DFT results

| formula | space group | system | method | theoretical energy band gap [eV] | observed |
|---|---|---|---|---|---|
| SnGeO4 | R-3m | on the lattice of SnSiO4 | DFT-PBEsol | 3.10 | - |
| Cd4Te3Se | P-43m | +5.4% shear strain between [001] and [110] | mBJ | 1.56 | - |
| GaAlN2 | R3m | - | PBE+D3(BJ) | 2.73 | - |
| NaBH4 | P42/nmc | - | RPBE | 7.07 | - |
| TaMoSSe3 | P3m1 | (0001) in-plane biaxial strain of +1%, no out-of-plane cell relaxation | DFT (LDA) | 0.00 | - |
| Ga4N2PAs | I-42m | (110) biaxial strain, ε = +3% | LAK | 0.00 | - |
| monoclinic hafnium oxide | - | - | GW (G₀W₀@PBE) | 5.67 | band gap 5.7 eV (monoclinic) |
| HfZrTi2N4 | C2/m | - | HSEsol | 0.00 | - |
| perovskite yttrium chromite | - | alternating spin-up and spin-down (001) planes | DFT-HSE06 | 4.17 | - |
| LiTi8O13 | R-3 | - | DFT-PBE | 0.00 | - |
| strontium hafnate | P4mm | - | GW (G₀W₀@PBEsol) | 5.57 | SrHfO3 (cubic perovskite, Pm-3m): band gap 6.1 eV |
| carbon | - | two-dimensional structure, uniaxially strained in-plane by +2%, normal to a shortest lattice vector | DFT-HSE06 | 0.00 | - |